Computed values

Formula & Space group & Case & Method & Remark & Result & experimental value \\
\hline
ordered Mg$_{0.5}$Hg$_{0.5}$S & No. 166 & - & PBEsol+D3(BJ) & - & static ε$_{r}$ 8.5 & - \\
Zn$_{2}$SrO$_{3}$ & No. 71 & - & r2SCAN+D4 & - & cell volume per atom 12.2 Å3/atom & - \\
AlB$_{2}$P$_{2}$As & No. 44 & - & DFT (r2SCAN) & without LO-TO splitting & ω$_{max}$(Γ) 713 1/cm & - \\
ZnFr$_{4}$P$_{2}$ & No. 166 & - & PET-MAD-S 1.6 (machine-learned potential) & - & formation energy per atom -0.43 eV/atom & - \\
TiRhAl & P63/mmc & - & MACE-MPA-0 (machine-learned potential) & - & formation energy per atom -0.78 eV/atom & - \\
Nb$_{2}$CuSb$_{3}$ & No. 115 & uniaxial strain ε = +0.75% along [001] & PET-MAD-S 1.6 (machine-learned potential) & - & cell volume per atom 20.0 Å3/atom & - \\
orthorhombic lanthanum gallate & - & applied [100]–[010] shear of +2.4% & hybrid DFT (HSE06) & - & theoretical smallest direct gap 5.553 eV & unstrained LaGaO3 (orthorhombic perovskite, Pnma): band gap 4.4 eV \\
Sc2RuIn & P4/mmm & at 6 GPa & DFT-PBEsol & - & min. optical phonon freq. at Γ (imag. as negative) 121.1 1/cm & - \\
Co$_{2}$SbAsS$_{2}$ & No. 4 & - & hybrid DFT (HSE06) & - & cell volume per atom 15.3 Å3/atom & - \\
monoclinic tungsten trioxide & No. 14 & -3% uniaxial deformation along [100], cell otherwise fixed & hybrid DFT (HSE06) & doubtful & energy difference ΔE with respect to the unstrained lattice 3.311 meV per atom; uniaxial stress σ (positive in tension) -1.991 GPa & - \\
Ni$_{2}$TiP$_{2}$ & No. 139 & using the ScNi$_{2}$P$_{2}$ cell parameters & DFT (r2SCAN) & - & mean density of states in a window of roughly ±0.2 eV centred on E$_{F}$ 0.415 states/eV per atom; Drude plasma energy ħω_p averaged over directions 2.909 eV; bare in-plane plasma frequency ω$_{p}$,ab 3.041 eV; intraband plasma frequency ω$_{p}$ (E ∥ c) 2.623 eV; mean ρ$_{0}$ × λ over crystal directions 21.62 10⁻¹⁶ Ω m²; ρλ perpendicular to the c-axis 19.53 10⁻¹⁶ Ω m² & - \\
ZnBaTe₂O₇ & Ama2, #40 & -2% biaxial strain in the (001) plane & DFT (r2SCAN) & - & energy difference ΔE with respect to the unstrained lattice 7.505 meV per atom; mean in-plane stress σ$_{∥}$ (positive = tensile) -4.362 GPa & - \\
rock salt lanthanum monoxide & No. 225 & - & rVV10 & - & mean density of states in a window of roughly ±0.2 eV centred on E$_{F}$ 0.546 states/eV per atom; Fermi velocity averaged over the Fermi surface 6.544 10⁵ m/s & - \\
Ga$_{4}$InCuSe$_{8}$ & No. 111 & - & PET-OMAD-S (machine-learned potential) & - & formation energy per atom -0.52 eV/atom & - \\
BiSrAsO$_{6}$ & No. 149 & -1.2% biaxial strain parallel to (0001) & hybrid DFT (HSE06) & - & cell volume per atom 13.9 Å3/atom & - \\
TiHf$_{2}$Ag & No. 123 & - & HISS & without LO-TO splitting & ω$_{max}$(Γ) 244 1/cm & - \\